First-principles data

Ge$_{9}$C (R3m, rhombohedral)
functional: r2SCAN+rVV10+SOC
formation energy from the elements: 0.27 eV per atom

Cd$_{2}$MgS$_{2}$Te (Imm2, orthorhombic)
functional: DFT-LDA
formation energy from the elements: -0.78 eV per atom